Computed values

r2SCAN ΔSCF on r2SCAN+rVV10 geometries gives a C atom (bonded to 3 H and C; C-C 1.52 Å) of intact adsorbed ZnEt2 on Ru(0001) surface with a 1/4 ML p(2×2) oxygen adlayer in hcp hollow sites (coverage 0.57 per nm²) (remark: its lab check passed, but had no case like this; at best metastable, as a reacted form is lower) a core-level C 1s binding energy (from the Fermi level, calibrated to one measured line) of 283.89 eV. RPBE-D3//r2SCAN+rVV10 predicts that MeOH adsorbed on a free monolayer of MoSe2 (coverage 0.66 per nm², intact) (remark: not checked against measurements) has an adsorption energy (negative if bound) of -0.23 eV. r2SCAN-D4/SMD//B3LYP-D4 predicts that the Si(NH₂)₃-OSiH₃ + H₂PO₄⁻ reaction in water (Si–O cleavage, silicon oxynitride cluster model) (3 further explicit waters, etchant at 1 mol/L, associative path) (remark: this method missed its lab check; in ωB97M-V/SMD it lies below a neighboring minimum, so is no barrier from that side) has a Gibbs energy of the third transition state relative to the separated reactants (H transfer, 25 °C) of -19.9 kJ/mol. r2SCAN+rVV10 predicts that wurtzite AlN with Y on 8.33% of the cation sites ((0001) film at +3% biaxial strain, one quasi-random Al44Y4N48 cell, uniform polarization reversal through the layered hexagonal structure) has a volume per cation site (at the transition state) of 20.07 Å³, a c/a ratio (at the transition state) of 1.336 and a calculated band gap (at the transition state) of 3.17 eV. r²SCAN predicts that Ti at the Rh(111)/TaN(0001) coincidence interface with N-terminated WC-type TaN (one solute atom per 1.00 nm², matched at 16:13 surface cells, rotated by 13.9°, TaN strained by 1.5% and 1.5%) (remark: not checked against measurements; an idealized interface, with no sites tried inside the TaN; the host has moments that may be an artifact; the fracture surfaces are metastable) has a free-surface segregation energy from a substitutional site in bulk Rh (negative if bound) (solute on the Rh fracture surface) of -0.30 eV. r2SCAN+rVV10 predicts that a lone W adatom on the Mn-alloyed Cu(111) surface, with Mn in 25% of top-layer sites (remark: not checked against measurements; the search for paths was incomplete; a saddle lies slightly off the traced path; functionals disagree on its spin; the added element's arrangement is assumed) has a hopping diffusion barrier in the easiest direction of 0.183 eV. r²SCAN predicts that O vacancy with added F near the amorphous La₂O₃/amorphous SiO₂ interface (1.8 Å into the amorphous La2O3 from interface 1) (remark: one site in one model; shallow levels aren't counted; includes a wider rearrangement of the stack) has a stable charge with the Fermi level at the VBM of amorphous La2O3 of 3 e and a stable charge with the Fermi level at the CBM of amorphous La2O3 of -1 e. HSE06 ΔSCF on r2SCAN+rVV10 geometries gives a C atom (bonded to 2 H, C and S) of intact adsorbed EtSH on bare β-Ga2O3(010) (coverage 0.73 per nm²) (remark: its lab check passed, but had no case like this; the surface is metastable, as it has a lower form; at best metastable, as a reacted form is lower) a core-level C 1s binding energy (from the vacuum level of the adsorbate-free surface, calibrated to one measured line) of 291.79 eV. r2SCAN+rVV10//rev-vdW-DF2 predicts that the surface step Al(CH₃)₂Cl* + ZrI₄* → Al(CH₃)₂ClI* + ZrI₃* at the Al-terminated (110) facet of D0_23-type ZrAl₃ (remark: this method puts whole depositions too far uphill) has a reaction energy (each species adsorbed separately) of 0.77 eV. PBEsol predicts that the band of the torsion of OH bonded to Hf (one mode per cell) at the reacting site before the step O-H* + O-Hf(OH)3* → (O)2Hf(OH)2* + H2O (earlier: HfCl4 binds at O-H and loses Cl as HCl, then H2O replaces the grafted group's Cl with OH, releasing HCl (three times)) on a-SiO₂ (4.1 OH/nm²) (1.5 nm² cell) (remark: not checked against measurements; one small patch, and a learned potential made the glass; less sure, as it couples to atoms that were held) has an infrared intensity (per cell, field normal to the surface) of 0.7 km/mol. HSE06 gives Fe on Ga's site next to S on N's site in wurtzite GaN (P63mc) (charge +1, spin 5/2, about C3v symmetry, nucleus: Ga with 4 N at 1.94 to 1.98 Å, 4.77 Å from the atom with the most spin) (remark: the isotropic part lacks core polarization) an isotropic ⁶⁹Ga hyperfine coupling a of 2.72 MHz and an axial ⁶⁹Ga hyperfine coupling b (A∥ = a + 2b) of 0.63 MHz. r2SCAN+rVV10 predicts that the reaction N-Ta(NMe2)4* + NH3 + NH3 → N-Ta(NH2)(NMe2)3* + HNMe2 + NH3 (co-reactant's ligand exchange; following N-H* + Ta(NMe2)5 → N-Ta(NMe2)4* + HNMe2; the grafted Ta is bonded to one NH of the surface) on β-Si₃N₄(0001) slab with 6.0 NH₂ and 6.0 NH surface sites per nm² (1.50 nm² cell) has a length of the new Ta-N bond in the product of 2.02 Å. HSE06 ΔSCF on r2SCAN+rVV10 geometries predicts that an S atom (bonded to H and C, and to Zn of the surface) of intact adsorbed EtSH on fluorinated wurtzite ZnO(101̄0) with 11.9 F per nm² (coverage 0.75 per nm²) (remark: not checked against measurements; the surface is metastable, as it has a lower form; a bond of the surface opens) has a core-level S 2p3/2 binding-energy shift (relative to S bonded to H and C in gaseous EtSH) of 1.81 eV. HISS predicts that a complex of substitutional Hf on the In site and substitutional W on the In site in InGaZnO₄ (P2/m) (with its cations ordered, on the In site with 6 O neighbours at a mean 2.19 Å and the In site with 6 O neighbours at a mean 2.19 Å, net spin 1 μB at charge +3 and 2 μB at charge +2, in a metastable form at charge +2) (remark: the pair isn't bound at some charges) has a mass-weighted displacement ΔQ between the charge states (+3/+2) of 2.10 amu^½ Å and a largest displacement of an atom between the charge states (+3/+2) of 0.14 Å. r²SCAN predicts that migration of the Ag interstitial in GaAs (path: the lowest for long-range travel, charge +1) has a migration barrier of 0.27 eV. r²SCAN gives N on O's site in amorphous In-Zn oxide (In:Zn = 1:5) (charge +1, as N bonded to an O, with O bonded to Zn at 1.92 Å, Zn at 2.11 Å, and N bonded to Zn at 1.94 Å, In at 2.20 Å, In at 2.20 Å) (remark: a learned potential made the glass) a O-N bond length of 1.533 Å, a highest harmonic wavenumber of the defect's atoms, with the host held of 762 cm-1, a Bader charge of that O of -0.88 e and a Bader charge of that N of -0.89 e. RPBE//r2SCAN+rVV10 gives the reaction H(g) + SiH2Cl* → SiH2* + HCl(g) (abstraction by a radical) at a surface Si atom on otherwise H-covered 4H-SiC(0001) (a neighbouring Si bears H, 0.98 nm² cell) (remark: r2SCAN+rVV10 missed its lab check on barriers) an activation barrier (from the adsorbed state) of 0.28 eV, a transition-state energy (relative to the separated reactants) of 0.31 eV, a reverse barrier (from the adsorbed products) of 0.73 eV and an overall barrier (largest rise from any state to a later one, desorption included) of 0.31 eV. transition-state theory on HSE06-D3(BJ)//r2SCAN+rVV10 with a ωB97M-V cluster correction predicts that the etch step (*Si)2SiCl2 + HCl(g) → (*Si)SiCl3 + *SiH (HCl breaking the Si-Si back bond; once the site has reacted with 1 HCl) on Si0.5Ge0.5(100)-(2×1), with one Cl on each dimer atom (at the Si that starts bonded to Cl at 2.06, Cl at 2.07, Si at 2.36 and Si at 2.38 Å, whose 2.38 Å bond breaks, 1.22 nm² cell) (remark: r2SCAN+rVV10 missed its lab check on barriers; includes the strain of a crowded layer; one random arrangement of the alloy; other bonds change too) has a log10 of the rate of crossing the barrier in s⁻¹ (from the gas at 1 Torr, per free site, 25 °C) of -28.7, a log10 of the rate of crossing the barrier in s⁻¹ (from the gas at 1 Torr, per free site, 250 °C) of -15.4, a log10 of the rate of crossing the barrier in s⁻¹ (from the gas at 1 Torr, per free site, 600 °C) of -8.1, a log10 of the rate constant of crossing the barrier in s⁻¹ (from the adsorbed state, 25 °C) of -23.1 and a log10 of the rate constant of crossing the barrier in s⁻¹ (from the adsorbed state, 250 °C) of -8.9. r2SCAN+rVV10 gives SiH₃(NiPr₂) on aminated monoclinic HfO₂(001) bearing 3.8 nm⁻² bridging NH₂ and 3.8 nm⁻² bridging OH (coverage 0.95 per nm², intact) (remark: not checked against measurements; the surface is metastable, as it has a lower form) an adsorption energy (negative if bound) of -0.74 eV. HISS gives interstitial O near the a-HfO₂/a-InGaZn₄O₇ interface (1.6 Å into the amorphous HfO2 from interface 2, bonded to 1 O at charge +2, bonded to 1 Hf + 1 In + 2 Zn at charge -2, Fermi level at the VBM of amorphous InGaZn4O7, against O2 molecules) (remark: one site in one model; the defect moves or rebonds away from this site; its depth differs with its charge; not checked against measurements) a formation energy (charge -1) of 3.34 eV and a formation energy (charge -2) of 5.77 eV. TASK on r2SCAN geometries gives beryllium-doped InAlP₂ (P-4m2) containing 6.8×10²⁰ cm⁻³ of substitutional Be_Al (6.25% of that sublattice) (ordered alloy, periodic array of neutral dopants, at the undoped r2SCAN lattice, no spin-orbit coupling) (remark: not checked against measurements) a dopant scattering potential for holes (rms matrix element times cell volume, between states 0.55 Å⁻¹ apart and 0.19 eV from the band edge) of 27 eV Å³. PBEsol predicts that RP-structured Ca₅Ti₄O₁₃ (stress-free, space group Cmc21, the ideal Ruddlesden-Popper cell's axes a ≤ b) (remark: the same calculation in PBEsol on the r2SCAN+rVV10 structure missed its lab check) has an optical permittivity along a of 5.83, an optical permittivity along b of 5.83 and an optical permittivity along c of 5.64. r²SCAN gives a Ga atom (neighbours O at 1.87, 1.90, 1.98, 2.00 and 2.09 Å; nearest metal In at 3.08 Å; 2.7 Å from the defect) at interstitial H (charge +1; as a hydroxyl; nearest metals Ga at 2.3 Å, In at 2.4 Å, In at 2.6 Å, Ga at 2.7 Å and In at 2.9 Å) in In-Ga-O in the amorphous phase (In:Ga at. ratio 1:2) (remark: not checked against measurements; a learned potential made the glass; without the cell's charged background, about 0.2 eV higher per unit of positive charge; with the core hole its sign may differ) an initial-state Ga 1s binding-energy shift (relative to its element's mean in the defect-free film) of -0.04 eV and an initial-state Ga 1s binding-energy shift (relative to the same atom without the defect) of 0.24 eV. r²SCAN gives sodium- and aluminum-codoped wurtzite ZnO, with 25% and 25% of cation sites occupied, respectively (stress-free, one quasi-random Zn24Na12Al12O48 cell) (remark: the same calculation in r2SCAN+rVV10 missed its lab check) an optical permittivity perpendicular to c of 3.40 and an optical permittivity along c of 3.45. rev-vdW-DF2 predicts that Al(N(CH₃)₂)3* on Al-terminated Ni₂Al₃(101̄1) has a shortest bond from adsorbate Al to surface Al of 2.54 Å, a shortest bond from adsorbate N to surface Al of 2.03 Å, a longest Al-N bond length within the adsorbate of 2.02 Å and a longest C-N bond length within the adsorbate of 1.49 Å. DD-PBE0 on HSE06 geometries gives a complex of substitutional F on the O site and substitutional F on the O site in rutile (TiO₂) (charge 0, spin 1, about C2 symmetry, nucleus: O with 3 Ti at 1.87 to 2.03 Å, 2.03 Å from the atom with the most spin, mean of 2 alike) an isotropic ¹⁷O hyperfine coupling a of 2.64 MHz, an axial ¹⁷O hyperfine coupling b (A∥ = a + 2b) of -1.24 MHz and a net spin on the atom (in its Voronoi cell) of 0.012 electrons. ωB97M-V//ωB97X-D3(BJ) gives the gas-phase abstraction Rh(EtCp)(CO)2 + F → Rh(cyclo[C(CHCH3)CHCHCHCH])(CO)2 + HF (remark: this method missed its lab check on transition metals' reaction enthalpies) a reaction enthalpy at 298 K of -191.1 kJ/mol, a Gibbs energy of reaction at 100 °C and 1 bar of -200.4 kJ/mol, a Gibbs energy of reaction at 200 °C and 1 bar of -202.9 kJ/mol, a Gibbs energy of reaction at 300 °C and 1 bar of -205.5 kJ/mol and a Gibbs energy of reaction at 400 °C and 1 bar of -208.0 kJ/mol. optB86b-vdW on r2SCAN geometries predicts that Mg in an interstitial position in TaN (P6̄2m) (remark: not checked against measurements; may not be converged with the cell's size) has a solution energy (against bulk Mg) of 9.32 eV. HSE06 ΔSCF predicts that a Si atom (bonded to 2 O at 1.63 to 1.66 Å, 1 N at 1.72 Å and 1 Si at 2.30 Å; 1.4 Å from the defect's centre; 0.5 Å into the amorphous SiO2 from the interface) at an O vacancy (charge 0; 0.2 Å into the amorphous SiO2 from the interface) in a stack of SiO₂/Si₃N₄ (remark: atoms' shifts narrowly missed their lab check; one small model of the interface; the frozen core made Si's shifts 12% too large in test molecules; includes this model's interface dipole) has a core-level Si 2p binding-energy shift (relative to the mean line inside the amorphous Si3N4 without the defect) of 0.28 eV. optB88-vdW on rev-vdW-DF2 geometries gives an ordered monolayer of the amine C10H6F17N (R-NH2 → RNH2*, R = 1H,1H,2H,2H-perfluorodecyl) on bare MgO(100) (remark: not checked against measurements; a small difference, which magnifies errors) a reaction energy per added molecule (on going from 2.84 to 3.25 per nm², negative if favourable) of -0.7 eV and a reaction energy per added molecule (on going from 3.25 to 3.79 per nm², negative if favourable) of -2.2 eV. r2SCAN+rVV10 gives a bilayer of GaSe-type GaInSe2 (Se-Ga-In-Se from the bottom) on ZrSe2 with its upper layer shifted 1/6 of the cell's long diagonal from AbC CaaC stacking (sites lettered from the bottom, anions in capitals, strained to a common lattice, AbC AbbA is at 1/3) (remark: not checked against measurements) an energy relative to AbC AbbA stacking of 52.91 meV per unit cell, an interlayer spacing between the facing atomic planes of 3.530 Å and an electrostatic potential step (vacuum above minus below) of -181.5 mV. LDA gives polar orthorhombic (Pca21) HfO2 with Ba on 6.25% of the cation sites and W on 6.25% of the cation sites (stress-free, one quasi-random Hf28Ba2W2O64 cell, single domain, axis 1 the long one and 3 along the polarization as counted from fluorite) (remark: not checked against measurements) a piezoelectric constant e33 of -1.78 C/m², a piezoelectric constant e31 of -1.87 C/m², a piezoelectric constant e32 of -1.30 C/m², a piezoelectric constant e15 of -0.18 C/m² and a piezoelectric constant e24 of 0.76 C/m².